At the r2SCAN with semicore states level, an O atom (bonded to 3 In and 1 Zn at 1.93 to 2.31 Å) in amorphous indium-zinc oxide (2:1 In:Zn) (undefected host, quenched structure no. 8) (remark: such values missed their lab check; a learned potential made the glass) shows a ¹⁷O C_Q of -1.57 MHz. According to LAK on r2SCAN geometries, an O atom (neighbours Ga at 1.84 Å (which has 4 O), Ga at 1.89 Å (4 O), Ga at 2.15 Å (3 O); 3.27 Å from the defect) at an O vacancy holding one H (charge -1; as H on metal; the missing O was bonded to 1 In and 2 Ga; nearest metals In at 1.7 Å, Ga at 1.9 Å, Ga at 1.9 Å, Ga at 3.2 Å and Ga at 3.6 Å) in amorphous phase of In-Ga-Zn-O with 1:4:1 cation stoichiometry (remark: such values missed their lab check; a learned potential made the glass; metals trap two of the electrons, and in HSE06 such forms are almost never as stable as charge +1) has a ¹⁷O C_Q of 4.71 MHz and an EFG tensor asymmetry of 0.65. At the r2SCAN level, an O atom (bonded to 3 In and 1 Ga; 2.45 Å from the defect) at an O vacancy holding one H (charge -1; as H on metal; the missing O was bonded to 2 In and 2 Ga; nearest metals In at 1.9 Å, Ga at 2.1 Å, In at 2.2 Å, Ga at 2.3 Å and Ga at 3.4 Å) in amorphous indium-gallium oxide (2:1 In:Ga) (remark: such values missed their lab check; a learned potential made the glass; it may ionize in a larger cell; metals trap two of the electrons, and in HSE06 such forms are almost never as stable as charge +1; includes a lasting rearrangement of the glass) shows a ¹⁷O C_Q of 4.18 MHz and an EFG tensor asymmetry of 0.04. At the LAK on r2SCAN geometries level, an O atom (bonded to 1 In and 2 Zn; 3.03 Å from the defect) at interstitial H (charge +1; as a hydroxyl; nearest metals Zn at 2.3 Å, Zn at 2.3 Å, Zn at 2.6 Å, Zn at 2.9 Å and In at 3.0 Å) in amorphous indium-zinc oxide (1:1 In:Zn) (remark: such values missed their lab check; a learned potential made the glass) shows a ¹⁷O C_Q of 3.16 MHz. At the LAK on r2SCAN geometries level, an O atom (bonded to 3 In and 1 Zn; 2.57 Å from the defect) at an O vacancy (charge 0; the missing O was bonded to 1 In, 1 Ga and 2 Zn; nearest metals Ga at 1.6 Å, In at 1.6 Å, Zn at 2.7 Å, Zn at 2.9 Å and Ga at 3.1 Å) in amorphous phase of In-Ga-Zn-O with 1:1:2 cation stoichiometry (remark: such values missed their lab check; a learned potential made the glass) shows a ¹⁷O C_Q of -1.91 MHz. At the r2SCAN with semicore states level, an O atom (bonded to 1 In, 1 Ga and 1 Zn at 1.82 to 2.09 Å) (the higher in coupling of 2 such) in amorphous In-Ga-Zn oxide (In:Ga:Zn = 3:1:1) (defect-free, quenched sample 8) (remark: such values missed their lab check; a learned potential made the glass) shows a ¹⁷O C_Q of 4.68 MHz. At the LAK on r2SCAN geometries level, an O atom (bonded to 3 In; 3.95 Å from the defect) at an O vacancy with one H 4.0 Å away (charge -1; as H on metal; the missing O was bonded to 4 In; the metals nearest to the vacant site are In at 1.7 Å, In at 1.9 Å, In at 2.0 Å, Zn at 3.7 Å and Ga at 3.8 Å) in amorphous phase of In-Ga-Zn-O with 4:1:1 cation stoichiometry (remark: such values missed their lab check; a learned potential made the glass; metals trap two of the electrons, and in HSE06 such forms are almost never as stable as charge +1) shows a ¹⁷O C_Q of 4.13 MHz. According to r2SCAN, an O atom (bonded to 2 Ga and 1 Zn; 3.02 Å from the defect) at an O vacancy (charge +2; the missing O was bonded to 2 Ga and 2 Zn; nearest metals Ga at 2.2 Å, Zn at 2.4 Å, Ga at 2.4 Å, Zn at 2.7 Å and Zn at 2.8 Å) in amorphous gallium-zinc oxide (2:1 Ga:Zn) (remark: such values missed their lab check; a learned potential made the glass) has a ¹⁷O C_Q of 5.31 MHz and an EFG tensor asymmetry of 0.32. According to HSE06 on r2SCAN geometries, an O atom (bonded to 2 In and 1 Ga; to 2 In and 2 Ga without the defect; 1.82 Å from the defect) at an O vacancy with one H 3.0 Å away (charge +1; as H on metal; the missing O was bonded to 2 In and 2 Ga; the metals nearest to the vacant site are In at 2.2 Å, Ga at 2.4 Å, Ga at 2.4 Å, In at 2.8 Å and Ga at 3.4 Å) in amorphous indium-gallium oxide (1:1 In:Ga) (remark: such values missed their lab check; a learned potential made the glass) has a ¹⁷O C_Q of 5.83 MHz. According to r2SCAN with semicore states, an O atom (bonded to 1 In and 2 Ga at 1.82 to 2.36 Å) in amorphous In-Ga-Zn oxide (In:Ga:Zn = 2:3:1) (defect-free, quenched sample 3) (remark: such values missed their lab check; a learned potential made the glass) has a ¹⁷O C_Q of 4.42 MHz. At the LAK on r2SCAN geometries level, an O atom (neighbours Ga at 1.85 Å (which has 4 O), Ga at 1.86 Å (4 O), Zn at 2.03 Å (4 O); 3.43 Å from the defect) at an O vacancy (charge 0; the missing O was bonded to 1 In, 1 Ga and 1 Zn; nearest metals In at 1.3 Å, Ga at 1.7 Å, Zn at 3.2 Å, In at 3.4 Å and Zn at 3.5 Å) in amorphous In-Ga-Zn oxide (In:Ga:Zn = 1:2:1) (remark: such values missed their lab check; a learned potential made the glass; includes a lasting rearrangement of the glass) shows a ¹⁷O C_Q of 5.04 MHz and an EFG tensor asymmetry of 0.51. At the LAK on r2SCAN geometries level, an O atom (bonded to 3 Ga at 1.84 to 1.92 Å) in amorphous Ga2O3 (defect-free, quenched sample 6) (remark: such values missed their lab check; a learned potential made the glass) shows a ¹⁷O C_Q of 5.04 MHz. According to LAK on r2SCAN geometries, an O atom (bonded to 3 In; 3.62 Å from the defect) at interstitial H (charge +1; as a hydroxyl; nearest metals Zn at 2.5 Å, Zn at 2.5 Å, In at 2.7 Å, In at 2.7 Å and In at 2.8 Å) in amorphous indium-zinc oxide (5:1 In:Zn) (remark: such values missed their lab check; a learned potential made the glass) has a ¹⁷O C_Q of 4.11 MHz. At the r2SCAN level, an O atom (bonded to 3 Ga; 3.28 Å from the defect) at an O vacancy with one H 3.4 Å away (charge +1; as H on metal; the missing O was bonded to 1 In and 3 Ga; the metals nearest to the vacant site are Ga at 1.8 Å, Ga at 2.0 Å, Ga at 2.2 Å, In at 2.7 Å and Ga at 3.3 Å) in amorphous indium-gallium oxide (1:2 In:Ga) (remark: such values missed their lab check; a learned potential made the glass) shows a ¹⁷O C_Q of 5.27 MHz and an EFG tensor asymmetry of 0.09. At the r2SCAN with semicore states level, an O atom (bonded to 4 In at 2.09 to 2.26 Å) in amorphous indium-gallium oxide (3:1 In:Ga) (undefected host, quenched structure no. 8) (remark: such values missed their lab check; a learned potential made the glass) shows a ¹⁷O C_Q of 2.74 MHz. According to LAK on r2SCAN geometries, an O atom (bonded to 2 Ga and 1 Zn; 2.65 Å from the defect) at an O vacancy holding one H (charge -1; as H on metal; the missing O was bonded to 2 Ga and 2 Zn; nearest metals Ga at 1.7 Å, Zn at 2.1 Å, Ga at 2.3 Å, Zn at 2.4 Å and Zn at 2.8 Å) in amorphous gallium-zinc oxide (1:1 Ga:Zn) (remark: such values missed their lab check; a learned potential made the glass; it may ionize in a larger cell; metals trap two of the electrons; the sign means little, as η is near 1) has a ¹⁷O C_Q of -4.12 MHz. At the LAK on r2SCAN geometries level, an O atom (bonded to 3 Ga and 1 Zn at 1.86 to 2.43 Å) in amorphous gallium-zinc oxide (5:1 Ga:Zn) (undefected host, quenched structure no. 5) (remark: such values missed their lab check; a learned potential made the glass) shows a ¹⁷O C_Q of 1.98 MHz. According to r2SCAN, an O atom (bonded to 3 In and 1 Ga; 3.01 Å from the defect) at interstitial H (charge +1; as a hydroxyl; nearest metals In at 2.6 Å, In at 2.6 Å, Ga at 2.6 Å, Ga at 2.7 Å and In at 3.0 Å) in amorphous phase of In-Ga-Zn-O with 3:2:1 cation stoichiometry (remark: such values missed their lab check; a learned potential made the glass) has a ¹⁷O C_Q of 3.14 MHz and an EFG tensor asymmetry of 0.41. At the HSE06 on r2SCAN geometries level, an O atom (bonded to 2 Ga; to 1 In and 2 Ga without the defect; 2.51 Å from the defect) at interstitial H (charge -1; as H on metal; nearest metals In at 1.7 Å, Ga at 2.3 Å, Ga at 2.7 Å, Ga at 2.9 Å and Ga at 3.0 Å) in amorphous indium-gallium oxide (1:5 In:Ga) (remark: such values missed their lab check; a learned potential made the glass; usually not the lowest form at this charge; includes a lasting rearrangement of the glass) shows a ¹⁷O C_Q of -6.37 MHz. According to r2SCAN, an O atom (bonded to 2 In and 1 Ga; 3.51 Å from the defect) at interstitial H (charge +1; as a hydroxyl; nearest metals In at 2.5 Å, Ga at 2.5 Å, Zn at 2.9 Å, In at 2.9 Å and In at 3.1 Å) in amorphous phase of In-Ga-Zn-O with 5:1:3 cation stoichiometry (remark: such values missed their lab check; a learned potential made the glass; includes a lasting rearrangement of the glass) has a ¹⁷O C_Q of 4.96 MHz and an EFG tensor asymmetry of 0.68. At the HSE06 on r2SCAN geometries level, an O atom (of a hydroxyl; neighbours Zn at 1.94 Å (which has 4 O), In at 2.06 Å (6 O); H at 0.999 Å; 1.0 Å from the defect) at interstitial H (charge +1; as a hydroxyl; nearest metals Zn at 2.3 Å, Zn at 2.5 Å, In at 2.6 Å, In at 2.9 Å and Zn at 2.9 Å) in amorphous indium-zinc oxide (1:3 In:Zn) (remark: such values missed their lab check; a learned potential made the glass; includes a lasting rearrangement of the glass) shows a ¹⁷O C_Q of -5.13 MHz and an EFG tensor asymmetry of 0.89. At the r2SCAN level, an O atom (bonded to 1 In and 3 Zn; 3.35 Å from the defect) at an O vacancy with one H 3.6 Å away (charge -1; as H on metal; the missing O was bonded to 1 In, 2 Ga and 1 Zn; the metals nearest to the vacant site are Ga at 1.3 Å, In at 1.7 Å, Zn at 2.7 Å, Ga at 3.1 Å and Zn at 3.3 Å) in amorphous phase of In-Ga-Zn-O with 2:1:3 cation stoichiometry (remark: such values missed their lab check; a learned potential made the glass; metals trap two of the electrons, and in HSE06 such forms are almost never as stable as charge +1) shows a ¹⁷O C_Q of -3.24 MHz and an EFG tensor asymmetry of 0.51. At the r2SCAN with semicore states level, an O atom (bonded to 2 In and 2 Zn at 1.97 to 2.33 Å) in amorphous indium-zinc oxide (1:5 In:Zn) (undefected host, quenched structure no. 6) (remark: such values missed their lab check; a learned potential made the glass) shows a ¹⁷O C_Q of 1.69 MHz. At the r2SCAN level, an O atom (bonded to 2 In and 1 Zn; 3.16 Å from the defect) at interstitial H (charge -1; as H on metal; nearest metals In at 1.7 Å, Zn at 2.2 Å, Ga at 3.0 Å, In at 3.1 Å and In at 3.5 Å) in amorphous phase of In-Ga-Zn-O with 10:1:1 cation stoichiometry (remark: such values missed their lab check; a learned potential made the glass; usually not the lowest form at this charge; includes a lasting rearrangement of the glass) shows a ¹⁷O C_Q of 4.69 MHz and an EFG tensor asymmetry of 0.49. According to HSE06 on r2SCAN geometries, an O atom (bonded to 2 In and 2 Ga; 2.79 Å from the defect) at interstitial H (charge -1; as a hydroxyl; nearest metals In at 2.6 Å, In at 2.6 Å, Zn at 2.8 Å, In at 2.9 Å and Zn at 3.1 Å) in amorphous In-Ga-Zn oxide (In:Ga:Zn = 2:1:2) (remark: such values missed their lab check; a learned potential made the glass; it may ionize in a larger cell; metals trap two of the electrons, and in HSE06 such forms are almost never as stable as charge +1) has a ¹⁷O C_Q of 4.00 MHz. According to r2SCAN, an O atom (bonded to 2 In and 2 Zn; to 1 In and 2 Zn without the defect; 2.53 Å from the defect) at an O vacancy with one H 2.2 Å away (charge -1; as H on metal; the missing O was bonded to 1 In, 1 Ga and 2 Zn; the metals nearest to the vacant site are Ga at 1.7 Å, Zn at 1.8 Å, Zn at 2.3 Å, In at 2.4 Å and Zn at 2.9 Å) in amorphous InGaZnO4 (cooled at 3 K/ps) (remark: such values missed their lab check; a learned potential made the glass; metals trap two of the electrons, and in HSE06 such forms are almost never as stable as charge +1) has a ¹⁷O C_Q of -3.37 MHz and an EFG tensor asymmetry of 0.78. At the LAK on r2SCAN geometries level, an O atom (bonded to 3 In and 1 Zn at 1.96 to 2.25 Å) in amorphous phase of In-Ga-Zn-O with 5:1:6 cation stoichiometry (undefected host, quenched structure no. 6) (remark: such values missed their lab check; a learned potential made the glass) shows a ¹⁷O C_Q of -1.86 MHz. According to LAK on r2SCAN geometries, an O atom (bonded to 1 Ga and 3 Zn at 1.92 to 2.09 Å) in amorphous phase of In-Ga-Zn-O with 1:3:6 cation stoichiometry (undefected host, quenched structure no. 7) (remark: such values missed their lab check; a learned potential made the glass) has a ¹⁷O C_Q of 2.16 MHz. According to r2SCAN with semicore states, an O atom (bonded to 3 In at 2.06 to 2.25 Å) in non-crystalline In2O3 (undefected host, quenched structure no. 7) (remark: such values missed their lab check; a learned potential made the glass) has a ¹⁷O C_Q of 5.00 MHz. At the HSE06 on r2SCAN geometries level, an O atom (bonded to 1 Ga and 3 Zn; to 1 Ga and 2 Zn without the defect; 3.34 Å from the defect) at interstitial H (charge +1; as a hydroxyl; nearest metals Zn at 2.3 Å, Zn at 2.4 Å, Ga at 2.6 Å, Zn at 2.7 Å and Zn at 3.1 Å) in amorphous gallium-zinc oxide (1:2 Ga:Zn) (remark: such values missed their lab check; a learned potential made the glass; includes a lasting rearrangement of the glass) shows a ¹⁷O C_Q of 4.27 MHz. According to r2SCAN, an O atom (bonded to 1 In and 3 Zn; 4.00 Å from the defect) at an O vacancy with one H 4.2 Å away (charge -1; as H on metal; the missing O was bonded to 2 In and 2 Zn; the metals nearest to the vacant site are In at 1.6 Å, Zn at 2.0 Å, Zn at 2.5 Å, In at 3.1 Å and Zn at 3.3 Å) in amorphous indium-zinc oxide (1:2 In:Zn) (remark: such values missed their lab check; a learned potential made the glass; it may ionize in a larger cell; metals trap two of the electrons, and in HSE06 such forms are almost never as stable as charge +1) has a ¹⁷O C_Q of -0.93 MHz and an EFG tensor asymmetry of 0.55. At the HSE06 on r2SCAN geometries level, an O atom (bonded to 1 In and 2 Ga; 3.89 Å from the defect) at an O vacancy holding one H (charge -1; as H on metal; the missing O was bonded to 2 Ga and 1 Zn; nearest metals Ga at 1.6 Å, Zn at 1.7 Å, Ga at 1.9 Å, Ga at 2.9 Å and Zn at 3.4 Å) in amorphous phase of In-Ga-Zn-O with 1:3:2 cation stoichiometry (remark: such values missed their lab check; a learned potential made the glass; it may ionize in a larger cell; metals trap two of the electrons, and in HSE06 such forms are almost never as stable as charge +1) shows a ¹⁷O C_Q of -3.73 MHz.